the orthorhombic Ir₂Ni(001) surface (space group Immm, no. 71) (d_slab = 11.7 Å) was studied in optB88-vdW, where its density of states N(E) averaged over approximately EF ± 0.2 eV equals 1.483 states/eV per atom.
Within r²SCAN, tetragonal V₄Mo₅ (space group I4/mmm, no. 139) is found to have a density of states N(E) averaged over approximately EF ± 0.2 eV of 0.653 states/eV per atom.
Within HSE, the hexagonal ThIrAl(101̄0) surface (space group P6̄2m, no. 189) (d_slab = 6.2 Å) is found to have a density of states N(E) averaged over approximately EF ± 0.2 eV of 0.447 states/eV per atom.
the monoclinic Zr₆C₅(110) surface (space group C2/m, no. 12) (d_slab = 14.2 Å) was studied in r²SCAN, where its density of states N(E) averaged over approximately EF ± 0.2 eV equals 0.378 states/eV per atom.